First-principles data

We ran HSE06 on 2H-barium manganite (space group P6_3/mmc) and found that its net magnetic moment μ is 0.0 Bohr magnetons per atom.